Computed values

transition-state theory on optB88-vdW//r2SCAN+rVV10 run on clean (0001) surface of ruthenium, reaction HfCl4 → HfCl3* + Cl* at a full inhibitor layer of butanal (bound by butanal → C4H7O* + ½ H2; 3.8 per nm²), less one molecule per cell,, in-plane cell area 1.57 nm², pressure of the gas 10 Pa (remark: not checked against measurements; from a constrained structure, not a true saddle; the inhibitors move aside, over an unknown barrier; the product can fall back, so it assumes a further step that takes 1 s; with estimated vibrations) finished: common logarithm of the net per-site reaction rate in s⁻¹ at 150 °C, competition from other reactions ignored = 4.1, common logarithm of the net per-site reaction rate in s⁻¹ at 250 °C, competition from other reactions ignored = 3.9, common logarithm of the net per-site reaction rate in s⁻¹ at 350 °C, competition from other reactions ignored = 3.6
transition-state theory on r2SCAN+rVV10 run on amorphous WO3 with 4.1 OH/nm² (model of the native oxide on W), reaction aniline → C6H7N(H)* (in which the surface's O-H bond parts, with what it took from the surface in brackets), in-plane cell area 1.46 nm², pressure of the gas 10 Pa (remark: this method missed its lab check on sticking probabilities; no saddle was found; one patch of a glass that a learned potential made; the product can fall back, so it assumes a further step that takes 1 s) finished: common logarithm of the net per-site reaction rate in s⁻¹ at 150 °C, competition from other reactions ignored = 0.5, common logarithm of the net per-site reaction rate in s⁻¹ at 250 °C, competition from other reactions ignored = -2.2, common logarithm of the net per-site reaction rate in s⁻¹ at 350 °C, competition from other reactions ignored = -4.1, common logarithm of the net per-site reaction rate in s⁻¹ at 450 °C, competition from other reactions ignored = -5.4
transition-state theory on ωB97M-V//r2SCAN+rVV10 run on SiOCH, modeled as methylated amorphous SiO2 with 2.8 Si-CH3 and 1.4 OH per nm², reaction O-H* + HfCl4 → O-HfCl3* + HCl at a full inhibitor layer of butylphosphonic acid (bound by BuPO3H2 + OH* → PC4H10O3* + H2O; 0.7 per nm²), in-plane cell area 1.45 nm², pressure of the gas 10 Pa (remark: not checked against measurements; one patch of a glass that a learned potential made; the slab may have a lower form; with estimated vibrations) finished: common logarithm of the net per-site reaction rate in s⁻¹ at 150 °C, competition from other reactions ignored = -11.1, common logarithm of the net per-site reaction rate in s⁻¹ at 250 °C, competition from other reactions ignored = -6.5, common logarithm of the net per-site reaction rate in s⁻¹ at 350 °C, competition from other reactions ignored = -3.4
transition-state theory on rev-vdW-DF2//r2SCAN+rVV10 run on model native oxide of Mo: a-MoO3, 4.1 OH nm⁻², reaction O-H* + Hf(OiPr)4 → O-Hf(OiPr)3* + iPrOH (Hf(OiPr)4 = tetraisopropoxohafnium), in-plane cell area 1.46 nm², pressure of the gas 10 Pa (remark: this method missed its lab check on sticking probabilities; an upper limit; includes a rearrangement of the surface; no saddle was found; one patch of a glass that a learned potential made; with estimated vibrations) finished: common logarithm of the net per-site reaction rate in s⁻¹ at 150 °C, competition from other reactions ignored = 4.1, common logarithm of the net per-site reaction rate in s⁻¹ at 250 °C, competition from other reactions ignored = 4.1, common logarithm of the net per-site reaction rate in s⁻¹ at 350 °C, competition from other reactions ignored = 4.0, common logarithm of the net per-site reaction rate in s⁻¹ at 450 °C, competition from other reactions ignored = 3.9
transition-state theory on rev-vdW-DF2//r2SCAN+rVV10 run on amorphous HfO2 with 6.7 OH/nm², reaction HfCl4 → HfCl3* + Cl* at a full inhibitor layer of acetic acid (bound by AcOH + OH* → C2H3O2* + H2O; 6.7 per nm²), less one molecule per cell,, in-plane cell area 1.19 nm², pressure of the gas 10 Pa (remark: not checked against measurements; one patch of a glass that a learned potential made; the product can fall back, so it assumes a further step that takes 1 s; with estimated vibrations) finished: common logarithm of the net per-site reaction rate in s⁻¹ at 150 °C, competition from other reactions ignored = -14.4, common logarithm of the net per-site reaction rate in s⁻¹ at 250 °C, competition from other reactions ignored = -12.4, common logarithm of the net per-site reaction rate in s⁻¹ at 350 °C, competition from other reactions ignored = -12.5
transition-state theory on r2SCAN+rVV10 run on clean (111) surface of copper, reaction RuO4 → RuO3* + O* at a full inhibitor layer of acetic acid (bound by AcOH → C2H3O2* + ½ H2; 6.7 per nm²), less one molecule per cell,, in-plane cell area 1.48 nm², pressure of the gas 10 Pa (remark: not checked against measurements; the inhibitors move aside, over an unknown barrier; the product can fall back, so it assumes a further step that takes 1 s; with estimated vibrations) finished: common logarithm of the net per-site reaction rate in s⁻¹ at 150 °C, competition from other reactions ignored = -7.1, common logarithm of the net per-site reaction rate in s⁻¹ at 250 °C, competition from other reactions ignored = -5.6, common logarithm of the net per-site reaction rate in s⁻¹ at 350 °C, competition from other reactions ignored = -4.6
transition-state theory on rev-vdW-DF2//r2SCAN+rVV10 run on bare Mo(110), reaction Mo(NtBu)2(NMe2)2 → Mo(NtBu)(NMe2)2* + NtBu* (Mo(NtBu)2(NMe2)2 = bis(tert-butylimido)bis(dimethylamido)molybdenum) at a full inhibitor layer of acetylacetone (enol) (bound by Hacac → C5H7O2* + ½ H2; 3.3 per nm²), less one molecule per cell,, 1.54 nm² cell, gas at 10 Pa (remark: not checked against measurements; from a constrained structure, not a true saddle; its electronic state is in doubt; the final products' energy is unknown; with estimated vibrations) finished: common logarithm of the net per-site reaction rate in s⁻¹ at 150 °C, competition from other reactions ignored = -54.2, common logarithm of the net per-site reaction rate in s⁻¹ at 250 °C, competition from other reactions ignored = -45.1, common logarithm of the net per-site reaction rate in s⁻¹ at 350 °C, competition from other reactions ignored = -38.9
transition-state theory on optB88-vdW//r2SCAN+rVV10 run on amorphous Si3N4 with 4.3 NH2 and 4.3 NH per nm², reaction N-H* + HfCp(NMe2)3 → N-Hf(C5H5)(NMe2)2* + HNMe2 (HfCp(NMe2)3 = (cyclopentadienyl)tris(dimethylamido)hafnium) at a full inhibitor layer of 2,2,6,6-tetramethyl-3,5-heptanedione (enol) (bound by Hthd + NH2* → C11H19O2* + NH3; 1.7 per nm²), less one molecule per cell,, 1.16 nm² cell, gas at 10 Pa (remark: not checked against measurements; its edge-sharing tetrahedra may be unusually reactive; one patch of a glass that a learned potential made; the reference layer relaxed to a lower form; the slab has a lower form; with estimated vibrations) finished: common logarithm of the net per-site reaction rate in s⁻¹ at 150 °C, competition from other reactions ignored = -2.8, common logarithm of the net per-site reaction rate in s⁻¹ at 250 °C, competition from other reactions ignored = -3.2, common logarithm of the net per-site reaction rate in s⁻¹ at 350 °C, competition from other reactions ignored = -3.4
transition-state theory on optB88-vdW//r2SCAN+rVV10 run on amorphous TiO2 with 4.1 OH/nm², reaction O-[C5H13O2Si]* + MoO2Cl2 → O-MoOCl2(O[C5H13O2Si])* at a full inhibitor layer of trimethoxy(propyl)silane (bound by Si(nPr)(OMe)3 + H* → SiC5H13O2* + CH4O; 2.0 per nm²), less one molecule per cell,, in-plane cell area 1.46 nm², pressure of the gas 10 Pa (remark: not checked against measurements; from a constrained structure, not a true saddle; one patch of a glass that a learned potential made; other bonds change too; the product can fall back, so it assumes a further step that takes 1 s; with estimated vibrations) finished: common logarithm of the net per-site reaction rate in s⁻¹ at 250 °C, competition from other reactions ignored = -6.2, common logarithm of the net per-site reaction rate in s⁻¹ at 400 °C, competition from other reactions ignored = -7.9, common logarithm of the net per-site reaction rate in s⁻¹ at 550 °C, competition from other reactions ignored = -8.9
transition-state theory on optB88-vdW//r2SCAN+rVV10 run on amorphous Al2O3 with 7.2 F per nm², reaction MoOCl4 → MoOCl3* + Cl*, 1.11 nm² cell, gas at 10 Pa (remark: r2SCAN+rVV10 missed its lab check on sticking probabilities; includes a rearrangement of the surface; one patch of a glass that a learned potential made; the product can fall back, so it assumes a further step that takes 1 s; the slab has a lower form; with estimated vibrations) finished: common logarithm of the net per-site reaction rate in s⁻¹ at 150 °C, competition from other reactions ignored = -3.9, common logarithm of the net per-site reaction rate in s⁻¹ at 250 °C, competition from other reactions ignored = -5.2, common logarithm of the net per-site reaction rate in s⁻¹ at 350 °C, competition from other reactions ignored = -6.7, common logarithm of the net per-site reaction rate in s⁻¹ at 450 °C, competition from other reactions ignored = -7.8
transition-state theory on rev-vdW-DF2//r2SCAN+rVV10 run on bare C54-phase TiSi2(001), reaction HfCl4 → HfCl3* + Cl*, in-plane cell area 1.57 nm², pressure of the gas 10 Pa (remark: this method missed its lab check on sticking probabilities; an unconfirmed saddle; other bonds change too; the product can fall back, so it assumes a further step that takes 1 s; the product is barely a minimum; the saddle may be that of another motion; the slab has a lower form; with estimated vibrations) finished: common logarithm of the net per-site reaction rate in s⁻¹ at 150 °C, competition from other reactions ignored = -0.4, common logarithm of the net per-site reaction rate in s⁻¹ at 250 °C, competition from other reactions ignored = -0.3, common logarithm of the net per-site reaction rate in s⁻¹ at 350 °C, competition from other reactions ignored = -0.1, common logarithm of the net per-site reaction rate in s⁻¹ at 450 °C, competition from other reactions ignored = -0.1
transition-state theory on rev-vdW-DF2//r2SCAN+rVV10 run on bare W(110), reaction Ru(tmm)(CO)3 → C7H5O3Ru* + H* (by C-H scission; Ru(tmm)(CO)3 = tricarbonyl(trimethylenemethane)ruthenium) at a full inhibitor layer of (dimethylamino)trimethylsilane (bound by SiMe3(NMe2) → SiC5H14N* + ½ H2; 2.0 per nm²), 1.48 nm² cell, gas at 10 Pa (remark: not checked against measurements; assumes that the H is carried off; with estimated vibrations) finished: common logarithm of the net per-site reaction rate in s⁻¹ at 150 °C, competition from other reactions ignored = -9.5, common logarithm of the net per-site reaction rate in s⁻¹ at 250 °C, competition from other reactions ignored = -8.3, common logarithm of the net per-site reaction rate in s⁻¹ at 350 °C, competition from other reactions ignored = -7.5
transition-state theory on HSE06-D3(BJ)//r2SCAN+rVV10 run on hydroxylated wurtzite ZnO(0001), with 5.6 bridging OH per nm², reaction O-H* + RuO4 → O-RuO3(OH)*, 1.08 nm² cell, gas at 10 Pa (remark: r2SCAN+rVV10 missed its lab check on sticking probabilities; a higher saddle may lie on the way; includes a rearrangement of the surface; its electronic state is in doubt; other bonds change too; the path was followed in a higher electronic state; the polar slab has an unscreened field; the product can fall back, so it assumes a further step that takes 1 s) finished: common logarithm of the net per-site reaction rate in s⁻¹ at 150 °C, competition from other reactions ignored = -3.0, common logarithm of the net per-site reaction rate in s⁻¹ at 250 °C, competition from other reactions ignored = -4.8, common logarithm of the net per-site reaction rate in s⁻¹ at 350 °C, competition from other reactions ignored = -6.0, common logarithm of the net per-site reaction rate in s⁻¹ at 450 °C, competition from other reactions ignored = -6.9
transition-state theory on r2SCAN+rVV10 run on Ge(100) (2×1) reconstructed surface with every dimer atom capped by one H, reaction Ge-H* + SiH4 → Ge-SiH3* + H2, in-plane cell area 1.28 nm², pressure of the gas 10 Pa (remark: this method missed its lab check on sticking probabilities; other bonds change too) finished: common logarithm of the net per-site reaction rate in s⁻¹ at 150 °C, competition from other reactions ignored = -17.6, common logarithm of the net per-site reaction rate in s⁻¹ at 250 °C, competition from other reactions ignored = -13.8, common logarithm of the net per-site reaction rate in s⁻¹ at 350 °C, competition from other reactions ignored = -11.1, common logarithm of the net per-site reaction rate in s⁻¹ at 450 °C, competition from other reactions ignored = -9.2
transition-state theory on rev-vdW-DF2//r2SCAN+rVV10 run on TiN(111) with θ(O) = 1 at the next N sites and θ(H) = 1/3 on top of the O, reaction O-H* + HfCl4 → O-HfCl3* + HCl at a full inhibitor layer of trimethoxy(propyl)silane (bound by Si(nPr)(OMe)3 + H* → SiC5H13O2* + CH4O; 1.8 per nm²), less one molecule per cell,, in-plane cell area 1.62 nm², pressure of the gas 10 Pa (remark: not checked against measurements; with estimated vibrations) finished: common logarithm of the net per-site reaction rate in s⁻¹ at 150 °C, competition from other reactions ignored = 4.1, common logarithm of the net per-site reaction rate in s⁻¹ at 250 °C, competition from other reactions ignored = 4.1, common logarithm of the net per-site reaction rate in s⁻¹ at 350 °C, competition from other reactions ignored = 4.0
transition-state theory on r2SCAN+rVV10 run on monoclinic ZrO2(-111), hydroxylated (4.5 bridging OH per nm²), reaction O-[C5H13O2Si]* + MoO2Cl2 → O-MoOCl2(O[C5H13O2Si])* at a full inhibitor layer of trimethoxy(propyl)silane (bound by Si(nPr)(OMe)3 + H* → SiC5H13O2* + CH4O; 2.3 per nm²), in-plane cell area 1.33 nm², pressure of the gas 10 Pa (remark: not checked against measurements; from a constrained structure, not a true saddle; other bonds change too; the product can fall back, so it assumes a further step that takes 1 s; the true top may be higher; with estimated vibrations) finished: common logarithm of the net per-site reaction rate in s⁻¹ at 250 °C, competition from other reactions ignored = -10.8, common logarithm of the net per-site reaction rate in s⁻¹ at 400 °C, competition from other reactions ignored = -11.7, common logarithm of the net per-site reaction rate in s⁻¹ at 550 °C, competition from other reactions ignored = -12.2